Simulation summary

Al3 Ga1 Hg2 Se4 (space group Cm, no. 8) was studied in DFT (r2SCAN), where its ε$_{∞}$ (isotropic average) equals 6.227 and its isotropically averaged refractive index n(λ → ∞) equals 2.495.